* aqueous hydrolysis of GeH3-OH at the Ge–O linkage, 3 further explicit waters, in pure water, associative path: LC-ωPBE-D3(BJ)/SMD//B3LYP-D4 (remark: this method missed its lab check; in ωB97M-V/SMD it lies below a neighboring minimum, so is no barrier from that side) Gibbs energy of the first transition state relative to the separated reactants (Ge-O forms and 2 H transfers, 25 °C) 92.9 kJ/mol
* monoclinic ZrO2 (P21/c), substitutional Cl impurity at the O site, charge 0, at a 3-fold site of O, C1 symmetry, atom: the defect's Cl, with 3 Zr and 9 O as neighbours: r²SCAN single-atom (Einstein) wavenumber (stiffest axis, with all other atoms held) 433 cm-1, single-atom (Einstein) wavenumber (middle axis, with all other atoms held) 272 cm-1, single-atom (Einstein) wavenumber (softest axis, with all other atoms held) 190 cm-1
* rutile TiO2 (P42/mnm), substitutional Hg impurity at the Ti site, net spin 0 μB at charge +2 and 1 μB at charge +1: HISS (remark: one charge is never the lowest (negative U); depends on the cell's size; this method missed its lab check) transition level above valence band (+2/+1) 1.30 eV, transition level below conduction band (+2/+1) 2.85 eV
* the aqueous cleavage of the Mo-O bond of MoO2(OH)-OMoO2OH (a cluster model of MoO3) by H3PO4, 2 further explicit waters, etchant at 1 mol/L, a path on which the metal first binds the new group: r2SCAN-D4/SMD//B3LYP-D4 (remark: this method missed its lab check; a lower path may exist; the metal has fewer neighbors than in many solids, so may react far more easily than its film; the metal may hold too few waters; ωB97M-V's barriers on metals are below measured ones; forms with a further bridge, which can be much lower, were left out) Gibbs energy barrier at 25 °C (largest rise from the reactants or any minimum reached first) 30.3 kJ/mol, log10 of the Eyring rate per bond in s⁻¹ (25 °C, 1 mol/L of etchant) 7.5
* three-pulse thermal ALD process for Ti5Si3 with TiF4 first, SiH4 second and H2 third on Si- and Ti-co-terminated Ti5Si3(0001), doses: 10 Pa for 2 s then 100 Pa for 10 s then 100 Pa for 10 s, with 5 s purges: a mean-field microkinetic model on r2SCAN+rVV10//rev-vdW-DF2 (worse than guessing on published processes) (remark: this model missed its lab check; some by-products' volatility is assumed; self-limited growth, off the film's composition) net Si growth per cycle (300 °C) 6.0 atoms/nm², net Ti growth per cycle (300 °C) 4.0 atoms/nm²
* the reaction Sc(Me-amd)3(g) + SiH3Cl(g) → ScSi(s) + 3 C2H4(g) + 6 HCN(g) + 11/2 H2(g) + HCl(g), Me-amd: N,N'-dimethylacetamidinate: ωB97M(2) with measured sublimation enthalpies and rev-vdW-DF2's formation energy of the solid (remark: the same calculation in ωB97M-V missed its lab check) reaction enthalpy at 298 K 12.63 eV
* gaseous VH(OEt)3, name: triethoxohydridovanadium: PBE0-D3(BJ)//ωB97X-D3(BJ) (remark: not checked against measurements) vertical ionization energy 7.51 eV, adiabatic ionization energy (the cation is rearranged) 6.07 eV, vertical electron affinity 0.44 eV, adiabatic electron affinity 1.47 eV, anion vertical detachment energy 2.24 eV
* oxidation of the Si-Ge bond in the SiGe cluster model SiF3-Ge(GeH3)3 by aqueous peracetic acid, 3 further explicit waters, etchant at 1 mol/L, multistep oxidation: ωB97M-V/SMD//B3LYP-D4 (remark: this method missed its lab check; the change with temperature is unreliable; ωB97M-V's barriers for Ge and SiGe are far above those from measured etch rates) Gibbs energy barrier at 80 °C (largest rise from the reactants or any minimum reached first) 65.8 kJ/mol, log10 of the Eyring rate per bond in s⁻¹ (80 °C, 1 mol/L of etchant) 3.1
* amorphous Ta2O5 with 4.7 OH/nm², band of the bend of OH bonded to Ta (the 3rd highest in wavenumber of 3 such; one mode per cell), 1.3 nm² cell: PBEsol (remark: not checked against measurements; one small patch, and a learned potential made the glass; less sure, as it couples to atoms that were held; rough, from few k-points) infrared intensity (per cell, summed over both in-plane directions) 310 km/mol
* wurtzite ZnO (P63mc), Ag on Zn's site next to a vacancy of O, charge 0, spin 1/2, about Cs symmetry, nucleus: O with 4 Zn at 1.95 to 1.99 Å, 3.49 Å from the atom with the most spin, mean of 2 alike: HSE06 (remark: this charge is never the stable one) principal ¹⁷O hyperfine value (smallest in size) -11.2 MHz, principal ¹⁷O hyperfine value (middle in size) -11.3 MHz, principal ¹⁷O hyperfine value (largest in size) -26.7 MHz, core-polarization part of the isotropic ¹⁷O hyperfine coupling 4.07 MHz
* amorphous indium gallium zinc oxide with an atomic ratio of In:Ga:Zn = 10:1:1, H atom (of a hydroxyl; nearest O at 0.969 and 2.59 Å; its O has Zn at 2.09 Å (which has 5 O), In at 2.20 Å (6 O), In at 2.29 Å (5 O)) at interstitial H (charge -1; as a hydroxyl; nearest metals Zn at 2.5 Å, In at 2.6 Å, In at 2.8 Å, In at 2.9 Å and In at 3.3 Å): LAK on r2SCAN geometries (remark: such values missed their lab check, which had only other elements; a learned potential made the glass; it may ionize in a larger cell; metals trap two of the electrons, and in HSE06 such forms are almost never as stable as charge +1) quadrupole coupling C_Q of ²H 0.292 MHz, field-gradient asymmetry η 0.03
* zircon-type ZrSiO4, complex of a vacancy on the Si sublattice and a substitutional F impurity at the O site, in its lowest form at each charge: HSE06 (remark: not checked against measurements) change in formation energy at a hydrostatic volume change of -1.5% (charge -3, Fermi level at the valence band top) 199 meV, change in formation energy at a hydrostatic volume change of +1.5% (charge -3, Fermi level at the valence band top) -230 meV, change in formation energy at -2% biaxial strain in the (001) plane (charge -3, Fermi level at the valence band top) 199 meV, change in formation energy at +2% biaxial strain in the (001) plane (charge -3, Fermi level at the valence band top) -316 meV, change in formation energy at -1% strain under uniaxial stress along [100] in the most favourable orientation (charge -3, Fermi level at the valence band top) 38 meV, change in formation energy at +1% strain under uniaxial stress along [100] in the most favourable orientation (charge -3, Fermi level at the valence band top) -79 meV
* monoclinic HfO2 (P21/c), complex of a substitutional W impurity at the Hf site and a substitutional Ca impurity at the Hf site, charge -1, spin 1/2, about C1 symmetry, nucleus: W with 7 O at 1.90 to 2.22 Å, part of the defect and with the most spin: HSE06 (remark: transition-metal guests' couplings missed their lab check; the orbital term is left out, and may be large; the isotropic part lacks core polarization; in a test radical the isotropic part was over 25% off the all-electron value) axial ¹⁸³W hyperfine coupling b (A∥ = a + 2b) 36.0 MHz
* reaction Sc(acac)3* → Sc(CH3C(O)CHC(CH2)O)(acac)2* + H* on Al/Sc-terminated Al3Sc(111) precovered with 15.3 Al per nm², 2.03 nm² cell, acac: acetylacetonate: harmonic transition-state theory on rev-vdW-DF2 (remark: this method missed its lab check on clean surfaces' barriers; the surface itself rearranges; an adsorbed state may be short-lived; the layer rearranges into a higher form than its reference, and a lower one may exist; may be too fast, as any rise to the separated fragments isn't counted) log10 of the forward rate constant in s⁻¹ (200 °C) 3.8, log10 of the forward rate constant in s⁻¹ (300 °C) 5.4, log10 of the forward rate constant in s⁻¹ (400 °C) 6.6
* clean (10-10) surface of AlN, surface Al atom (bonded to 3 N, and to F of the adsorbate; 0.1 Å above the adsorbate-free surface's top heavy atom; one of 2 alike) beside intact adsorbed BF3, coverage 1.08 per nm²: PBEsol ΔSCF on r2SCAN+rVV10 geometries (remark: its lab check passed, but had no case like this; its calibration, in a metal, may not carry over; at best metastable, as a reacted form is lower; a bond of the surface opens) core-level Al 2p3/2 binding energy (from the vacuum level of the adsorbate-free surface, calibrated to one measured line) 78.18 eV
* a-GaZnO (Ga:Zn = 2:1), O atom (bonded to 1 Ga and 2 Zn; to 1 Ga and 3 Zn without the defect; 3.77 Å from the defect) at interstitial H (charge -1; as a hydroxyl; nearest metals Ga at 2.5 Å, Ga at 2.7 Å, Ga at 3.1 Å, Ga at 3.3 Å and Ga at 3.3 Å): LAK on r2SCAN geometries (remark: such values missed their lab check; a learned potential made the glass; metals trap two of the electrons; includes a lasting rearrangement of the glass) quadrupole coupling C_Q of ¹⁷O 4.62 MHz